First-principles data

Sc₃ZnN [Pm3̄m, no. 221] / PBEsol / Voigt–Reuss–Hill shear modulus: 81.92 GPa / Hill Young's modulus E_H: 198.1 GPa / elastic constant C11: 221.1 GPa / elastic constant C12: 59.64 GPa / elastic constant C44: 82.73 GPa / Poisson's ratio (Voigt–Reuss–Hill average): 0.209
Ga₇P₃AsSb₃ [R3m, no. 160] / PBEsol / Voigt–Reuss–Hill shear modulus: 36.85 GPa / Hill Young's modulus E_H: 92.73 GPa / elastic constant C11: 116.0 GPa / elastic constant C12: 41.39 GPa / elastic constant C13: 31.68 GPa / elastic constant C33: 133.9 GPa
Cs₂Rb₂OBr₂ [I4/mmm, no. 139] / optB88-vdW / Voigt–Reuss–Hill shear modulus: 7.60 GPa / Hill Young's modulus E_H: 20.24 GPa / elastic constant C11: 41.86 GPa / elastic constant C12: 9.31 GPa / elastic constant C13: 9.75 GPa / elastic constant C33: 38.19 GPa
SrAg₂S₂ [I4/mmm, no. 139] / PBEsol / Voigt–Reuss–Hill shear modulus: 18.60 GPa / Hill Young's modulus E_H: 51.21 GPa / elastic constant C11: 115.7 GPa / elastic constant C12: 50.11 GPa / elastic constant C13: 44.15 GPa
MgTe [F-43m] / PET-OMAD-S (machine-learned potential) / Voigt–Reuss–Hill shear modulus: 8.98 GPa / Hill Young's modulus E_H: 25.08 GPa / elastic constant C11: 46.70 GPa / elastic constant C12: 37.42 GPa / elastic constant C44: 13.94 GPa / Poisson's ratio (Voigt–Reuss–Hill average): 0.397
ZrPtGe [F4̄3m, no. 216] / PET-OMat-S (machine-learned potential) / Voigt–Reuss–Hill shear modulus: 57.12 GPa / Hill Young's modulus E_H: 151.1 GPa / elastic constant C11: 198.3 GPa / elastic constant C12: 113.3 GPa / elastic constant C44: 69.67 GPa / Poisson's ratio (Voigt–Reuss–Hill average): 0.322
WMo2C3 [Cm] / PET-MAD-S 1.6 (machine-learned potential) / Voigt–Reuss–Hill shear modulus: 181.0 GPa / Hill Young's modulus E_H: 450.1 GPa / Poisson's ratio (Voigt–Reuss–Hill average): 0.243 / longitudinal sound velocity v_l (polycrystalline): 6.992 km/s / polycrystalline shear wave velocity: 4.072 km/s / θ_D^el: 615.3 K
MgBe₃O₄ [Cm, no. 8] / PET-OMAD-S (machine-learned potential) / Voigt–Reuss–Hill shear modulus: 85.04 GPa / Hill Young's modulus E_H: 219.5 GPa / maximum zone-centre phonon frequency ω_max of the modelled cell: 865.4 cm^-1 / mixing energy relative to BeO and MgO in the P63mc structure: 134.7 meV atom⁻¹ / Poisson's ratio (Voigt–Reuss–Hill average): 0.290 / longitudinal sound velocity v_l (polycrystalline): 9.872 km/s
Hf3N [P6322] / PET-OMat-S (machine-learned potential) / Voigt–Reuss–Hill shear modulus: 74.01 GPa / Hill Young's modulus E_H: 188.7 GPa / elastic constant C11: 227.0 GPa / elastic constant C12: 102.5 GPa / elastic constant C13: 84.71 GPa / elastic constant C33: 259.8 GPa
Cs₂GeCl₂I₂ [I4/mmm, no. 139] / PET-OMAD-S (machine-learned potential) / Voigt–Reuss–Hill shear modulus: 5.90 GPa / Hill Young's modulus E_H: 15.71 GPa / elastic constant C11: 38.05 GPa / elastic constant C12: 12.86 GPa / elastic constant C13: 4.44 GPa / elastic constant C33: 25.14 GPa
SrLaCdIn [F4̄3m, no. 216] / PET-MAD-S 1.6 (machine-learned potential) / Voigt–Reuss–Hill shear modulus: 22.74 GPa / Hill Young's modulus E_H: 57.58 GPa / elastic constant C11: 59.02 GPa / elastic constant C12: 31.96 GPa / elastic constant C44: 32.21 GPa / Poisson's ratio (Voigt–Reuss–Hill average): 0.266
V₄WCr [P4/mmm, no. 123] / SevenNet-l3i5 (machine-learned potential) (remark: doubtful: the cell is unstable against strain in DFT) / Voigt–Reuss–Hill shear modulus: 53.07 GPa / Hill Young's modulus E_H: 148.3 GPa / elastic constant C11: 315.1 GPa / elastic constant C12: 200.2 GPa / elastic constant C13: 196.7 GPa / elastic constant C33: 342.9 GPa
CaVB₄ [P6/mmm, no. 191] / SevenNet-0 (machine-learned potential) / Voigt–Reuss–Hill shear modulus: 108.5 GPa / Hill Young's modulus E_H: 277.4 GPa / elastic constant C11: 393.3 GPa / elastic constant C12: 123.8 GPa / elastic constant C13: 136.1 GPa / elastic constant C33: 311.6 GPa
SrGaSb [P3m1, no. 156] / PET-OMAD-S (machine-learned potential) / Voigt–Reuss–Hill shear modulus: 19.57 GPa / Hill Young's modulus E_H: 50.02 GPa / elastic constant C11: 71.34 GPa / elastic constant C12: 25.54 GPa / elastic constant C13: 28.07 GPa / elastic constant C33: 42.22 GPa
LaAuNiZn [R3m, no. 160] / PET-OMat-S (machine-learned potential) / Voigt–Reuss–Hill shear modulus: 25.99 GPa / Hill Young's modulus E_H: 70.14 GPa / elastic constant C11: 120.1 GPa / elastic constant C12: 66.25 GPa / elastic constant C13: 54.57 GPa / elastic constant C33: 108.8 GPa
ZrPtRuZn [F4̄3m, no. 216] / PET-OMat-S (machine-learned potential) / Voigt–Reuss–Hill shear modulus: 66.82 GPa / Hill Young's modulus E_H: 178.0 GPa / elastic constant C11: 236.1 GPa / elastic constant C12: 146.3 GPa / elastic constant C44: 87.21 GPa / Poisson's ratio (Voigt–Reuss–Hill average): 0.332
RbKTl₂Cl₄ [P2/m, no. 10] / PBEsol / Voigt–Reuss–Hill shear modulus: 8.40 GPa / Hill Young's modulus E_H: 22.14 GPa / Poisson's ratio (Voigt–Reuss–Hill average): 0.317 / longitudinal sound velocity v_l (polycrystalline): 2.690 km/s / polycrystalline shear wave velocity: 1.392 km/s / θ_D^el: 145.7 K
TiIrRhCu [Pmmm, no. 47] / PET-OMAD-S (machine-learned potential) / Voigt–Reuss–Hill shear modulus: 105.8 GPa / Hill Young's modulus E_H: 274.1 GPa / Poisson's ratio (Voigt–Reuss–Hill average): 0.295 / longitudinal sound velocity v_l (polycrystalline): 5.359 km/s / polycrystalline shear wave velocity: 2.891 km/s / θ_D^el: 405.2 K
K₂TlInBr₄ [P2/m, no. 10] / PBEsol / Voigt–Reuss–Hill shear modulus: 7.34 GPa / Hill Young's modulus E_H: 19.39 GPa / Poisson's ratio (Voigt–Reuss–Hill average): 0.320 / longitudinal sound velocity v_l (polycrystalline): 2.564 km/s / polycrystalline shear wave velocity: 1.318 km/s
Ti2SnO6 [P-31m] / rigid-ion Morse (force field) / Voigt–Reuss–Hill shear modulus: 121.2 GPa / Hill Young's modulus E_H: 305.2 GPa / elastic constant C11: 391.6 GPa / elastic constant C12: 143.2 GPa / elastic constant C13: 133.3 GPa / elastic constant C33: 310.4 GPa
NaBi2 [Fd-3m] / MACE-MPA-0 (machine-learned potential) / Voigt–Reuss–Hill shear modulus: 7.14 GPa / Hill Young's modulus E_H: 19.88 GPa / elastic constant C11: 36.17 GPa / elastic constant C12: 27.82 GPa / elastic constant C44: 10.24 GPa / Poisson's ratio (Voigt–Reuss–Hill average): 0.392
In₂Ga₃AlNP₅ [Cm, no. 8] / PET-MAD-S 1.6 (machine-learned potential) / Voigt–Reuss–Hill shear modulus: 45.42 GPa / Hill Young's modulus E_H: 115.1 GPa / maximum zone-centre phonon frequency ω_max of the modelled cell: 533.8 cm^-1 / mixing energy relative to In₅AlNP₅ and Ga₅AlNP₅ in the Cm structure: -11.13 meV atom⁻¹ / Poisson's ratio (Voigt–Reuss–Hill average): 0.267 / empirically predicted hardness H_V: 6.858 GPa
Ga₄PAs₂Sb [Pmm2, no. 25] / PET-OMAD-S (machine-learned potential) / Voigt–Reuss–Hill shear modulus: 35.66 GPa / Hill Young's modulus E_H: 89.80 GPa / Poisson's ratio (Voigt–Reuss–Hill average): 0.259 / empirically predicted hardness H_V: 5.385 GPa / longitudinal sound velocity v_l (polycrystalline): 4.600 km/s / polycrystalline shear wave velocity: 2.623 km/s
Lu2Cl3I3 [P-6] / r²SCAN / Voigt–Reuss–Hill shear modulus: 6.96 GPa / Hill Young's modulus E_H: 17.03 GPa / elastic constant C11: 7.09 GPa / elastic constant C12: 2.52 GPa / elastic constant C13: 7.61 GPa